PH3 on GaN(0001) carrying Cl at a 3:4 ratio to the top Ga atoms, non-dissociative adsorption, θ = 0.95 nm⁻²
functional: r2SCAN+rVV10
remark: the slab has an unscreened polarization field; at best metastable, as a reacted form is lower in r2SCAN+rVV10; a bond of the surface opens
closest bonding distance of adsorbate P to surface Ga: 2.44 Å
largest P-H bond length change, adsorbed minus free molecule: -0.024 Å